Task: estimate the DD-PBE0 on HSE06 geometries result for Si on Ga's site next to a vacancy of Ga in zinc-blende GaAs (F-43m) (charge 0, spin 1, about C1 symmetry, nucleus: As with 3 Ga at 2.45 to 2.46 Å, with the most spin) (remark: the ground state is unsure; the isotropic part lacks core polarization).
Answer: isotropic part of the ⁷⁵As hyperfine interaction 110 MHz and axial hyperfine interaction parameter b for ⁷⁵As (where A∥ = a + 2b) 73.8 MHz